| crystal | system | functional | remark | transition-state energy referenced to the reactants at infinite separation [eV] | reaction barrier from the adsorbed state [eV] | ETS(inhibited) − ETS(uninhibited), each at its best site [eV] | ΔE, separated reactants → adsorbed products [eV] | ΔEr for non-interacting reactants going to non-interacting products [eV] |
|---|---|---|---|---|---|---|---|---|
| methyl-functionalized amorphous SiO2 (model of SiOCH) with 2.8 Si-CH3/nm² and 1.4 OH/nm² | reaction O-H* + Ru(EtCp)2 → O-Ru(EtCp)* + EtCpH (Ru(EtCp)2 = bis(ethylcyclopentadienyl)ruthenium) at a full inhibitor layer of butyl(dimethylamino)dimethylsilane (bound by SiMe2(nBu)(NMe2) + H* → SiC6H15* + C2H7N; 0.7 per nm²), cell footprint 1.45 nm² | HSE06-D3(BJ)//r2SCAN+rVV10 | not checked against measurements; one patch of a glass that a learned potential made; the slab may have a lower form | 2.14 | 2.92 | 0.90 | 1.35 | 2.80 |